Simulation summary

Zr2BTe (#194) / DFT-r2SCAN / bulk modulus 122 GPa
AgNi7Ta16O48 (#2) / r²SCAN+U / bulk modulus 207 GPa
RbKMn2Ga4(PO4)6·4H2O (#5) / r²SCAN+U / bulk modulus 78 GPa
NbPd15B8 (#8) / DFT-r2SCAN / bulk modulus 184 GPa
Hf5Ir3 (#193) / DFT-r2SCAN / bulk modulus 171 GPa
Sc8CoZn2 (#12) / DFT-r2SCAN / bulk modulus 68 GPa
TiTaSe (#129) / r²SCAN+rVV10 / bulk modulus 76 GPa
Y4BiTe3 (#139) / r²SCAN+rVV10 / bulk modulus 67 GPa
Ce2Ru3Ir3B4 (#191) / DFT-r2SCAN / bulk modulus 248 GPa
Sr3Al2P4 (#15) / DFT-r2SCAN / bulk modulus 56 GPa
Bi2Si3O9 (#176) / r²SCAN+rVV10 / bulk modulus 67 GPa
Hf4AlN2 (#63) / DFT-PBEsol / bulk modulus 185 GPa
ordered Ba0.5Ca3.5Ta6O19 (#146) / DFT-r2SCAN / bulk modulus 90 GPa
Li4Rh8SbTe3 (#221) / r²SCAN+rVV10 / bulk modulus 158 GPa
La3CuO6 (P2/m) / r²SCAN+U / bulk modulus 128 GPa
Ta2V2C3 (#12) / DFT-r2SCAN / bulk modulus 249 GPa
MgSnF6 (#148) / DFT-r2SCAN / bulk modulus 22 GPa
OsNb8Mo3O32 (#1) / DFT-r2SCAN / bulk modulus 144 GPa
RuCuZn2 (Fm-3m) / DFT-r2SCAN / bulk modulus 173 GPa
Mo11FeSi24 (#5) / DFT-r2SCAN / bulk modulus 214 GPa
Zr3TiFe8 (R3m) / DFT-r2SCAN / bulk modulus 138 GPa
AlC3NS2Cl5 (P-1) / r²SCAN+rVV10 / bulk modulus 14 GPa
SrBiVO5 (#2) / r²SCAN+U / bulk modulus 41 GPa
Ce3GaC (#221) / DFT-r2SCAN / bulk modulus 61 GPa
Ga3AsTe2Se (#8) / r²SCAN+rVV10 / bulk modulus 42 GPa
LiMoS2 (#2) / r²SCAN+rVV10 / bulk modulus 91 GPa
NbNiAs (Pnma) / DFT-PBEsol / bulk modulus 211 GPa
YNi3Ge2 (C2/m) / DFT-r2SCAN / bulk modulus 143 GPa
Ag2GeTeS2 (#9) / r²SCAN+rVV10 / bulk modulus 51 GPa
Sc3MgIn (#107) / r²SCAN+rVV10 / bulk modulus 62 GPa
Ni(NO3)2·2H2O (#14) / r²SCAN+U+rVV10 / bulk modulus 33 GPa
Rb2SnI6 (Fm-3m) / DFT-r2SCAN / bulk modulus 11 GPa